- LaLuTaNbO$_{8}$ (P2): MACE-MPA-0 (machine-learned potential) maximum phonon frequency at Γ (simulation cell) 763.5 cm-1, energy of mixing ΔE$_{mix}$ (reference states: Lu$_{2}$TaNbO$_{8}$ and La$_{2}$TaNbO$_{8}$, both in space group P2) 22.35 meV atom⁻¹
- ordered Hf$_{0.75}$Zr$_{0.25}$O$_{2}$ (I-42m): SevenNet-0 (machine-learned potential) maximum phonon frequency at Γ (simulation cell) 687.3 cm-1, energy of mixing ΔE$_{mix}$ (reference states: HfO$_{2}$ and ZrO$_{2}$, both in space group P42/nmc) -0.703 meV atom⁻¹
- Be4SeS3 (P-43m): GGA-PBE maximum phonon frequency at Γ (simulation cell) 648.6 cm-1, energy of mixing ΔE$_{mix}$ (reference states: BeSe and BeS, both in space group F-43m) 12.20 meV atom⁻¹
- YScAl2O6 (R32): SevenNet-l3i5 (machine-learned potential) maximum phonon frequency at Γ (simulation cell) 734.2 cm-1
- ordered Sn$_{0.5}$Si$_{0.5}$C (P-4m2): PET-MAD-S 1.6 (machine-learned potential) maximum phonon frequency at Γ (simulation cell) 749.0 cm-1, energy of mixing ΔE$_{mix}$ (reference states: SnC and SiC, both in space group F-43m) 123.8 meV atom⁻¹
- Sn$_{2}$ZrPtS$_{4}$Se$_{4}$, two-dimensional structure: PET-OMAD-S (machine-learned potential) maximum phonon frequency at Γ (simulation cell) 301.1 cm-1
- ordered Sn$_{0.25}$Ge$_{0.75}$Se (Pm-3m): DFT-LDA maximum phonon frequency at Γ (simulation cell) 148.0 cm-1
- Sn2FeTaO6 (Fm-3m): MACE-MPA-0 (machine-learned potential) (remark: not the ground state) maximum phonon frequency at Γ (simulation cell) 760.5 cm-1